Simulation summary

Ag6MgSr2 (space group P-3m1); r2SCAN meta-GGA; volume-normalised absorption cross-section of a small spherical particle in water over 400–700 nm 32 μm²/μm³; volume-normalised absorption cross-section of a small spherical particle in water over 700–1350 nm 3.3 μm²/μm³
In3Au4Ba2Ge (space group P-4m2); r2SCAN meta-GGA; volume-normalised absorption cross-section of a small spherical particle in water over 400–700 nm 26 μm²/μm³; volume-normalised absorption cross-section of a small spherical particle in water over 700–1350 nm 4.6 μm²/μm³